Simulation summary

InB3Sb4 [P-4m2] by MACE-MPA-0 (machine-learned potential) (remark: doubtful: it relaxed to a cell whose proportions differ from the given one's by over 8%) -> heat of formation 0.31 eV per atom
orthorhombic perovskite O3SrZr [No. 62], -1% biaxial strain parallel to (001) by DFT (PBEsol) -> minimum optical phonon frequency ω_min at the Γ point (imaginary modes negative) 92.04 cm-1, mean high-frequency relative permittivity 4.670, mean long-wavelength refractive index 2.161